1. thermal atomic layer deposition of MoSi2 from Mo(CO)6 followed by SiH2I2 on the Mo/Si-terminated (110) surface of tetragonal MoSi2, doses: 10 Pa for 2 s then 100 Pa for 10 s, with 5 s purges: a mean-field microkinetic model on optB88-vdW//rev-vdW-DF2 (worse than guessing on published processes) (remark: this model missed its lab check; growth from the precursor alone may be false; the model has no sink for the precursor's carbon, so any that stays limits growth; some by-products' volatility is assumed; no growth of MoSi2, with solid SiO2 favoured; that may be false, as this functional puts deposition too far uphill) net Mo growth per cycle (200 °C) 0.10 atoms/nm², net Si growth per cycle (200 °C) 0.20 atoms/nm²
2. wurtzite AlN (P63mc), Si on Al's site next to interstitial N, charge +1, spin 1/2, about Cs symmetry, nucleus: Al with 4 N at 1.87 to 1.89 Å, 4.21 Å from the atom with the most spin, mean of 2 alike: r²SCAN on HSE06 geometries (remark: the sign means little, as η is near 1) quadrupole coupling eQVzz/h of ²⁷Al 1.03 MHz
3. a-In–Ga–Zn–O with cation ratio In:Ga:Zn = 5:1:6, O atom (neighbours In at 2.12 Å (which has 4 O), In at 2.26 Å (4 O), In at 2.30 Å (6 O), In at 2.43 Å (6 O); 2.53 Å from the defect) at an O vacancy holding one H (charge 0; as H on metal; the missing O was bonded to 2 In and 2 Zn; nearest metals Zn at 1.9 Å, In at 2.0 Å, In at 2.0 Å, Zn at 2.3 Å and Zn at 3.1 Å): HSE06 on r²SCAN geometries (remark: a learned potential made the glass; it may ionize in a larger cell; this form is never the stable one in HSE06) net s spin on the atom (in its PAW sphere) 0.005 electrons, net p spin on the atom (in its PAW sphere) 0.057 electrons
4. gas-phase dissociative electron attachment e⁻ + Se(NEtMe)2 → Se(NEtMe)⁻ + NEtMe: PBE0-D3(BJ)//ωB97X-D3(BJ) (remark: not checked against measurements) thermochemical threshold energy at 0 K 0.31 eV